First-principles data

formula  space group  system  functional  remark  E_surf [J m-2]  measured
Hf2S  P6_3/mmc, No. 194  (0001) slab, alternative termination  r²SCAN+rVV10  -  2.30  -
Ti2GaN  P6_3/mmc, No. 194  (10-13) slab  DFT-r2SCAN  -  2.12  -
LaNi2B2C  I4/mmm, No. 139  (112) slab, nonmagnetic calculation  DFT-r2SCAN  -  1.31  -
BaBeSe2  C2/c, No. 15  (001) slab  r²SCAN+rVV10  -  0.50  -
LiBa2I5  I4/mcm  (111) surface  r²SCAN+rVV10  -  0.26  -
Cu2HfBr6  R-3, No. 148  (11-23) slab  r²SCAN+D4  -  0.13  -
NbRh3  I4/mmm, No. 139  (112) slab  DFT-PBE  -  2.03  -
NdVO4  I4_1/amd, No. 141  (310) slab  DFT-r2SCAN  -  0.75  -
PON  P3_2, No. 145  (11-20) slab  DFT-r2SCAN  may be polar  1.72  -
Mg2CoNi2Si  C2/m  (110) surface  DFT-r2SCAN  -  1.91  -
BaAuSi  P6_3/mmc, No. 194  (10-11) slab  DFT-PBE  -  0.67  -
Mg2I3  P-31m, No. 162  (20-21) slab  r²SCAN+rVV10  perhaps lowered by a distortion  0.10  -
TbFe2Si2  I4/mmm, No. 139  (105) slab  DFT-r2SCAN  -  1.85  -
face-centered cubic Cu  -  (100) slab  DFT-PBE  -  1.49  surface energy = 1.7 J/m² (single crystal, (100) face, 300 K)
Th2Au  I4/mcm  (101) surface  DFT-r2SCAN  -  1.21  -
BaYPb  P4/nmm  (001) surface  DFT-PBE  -  0.24  -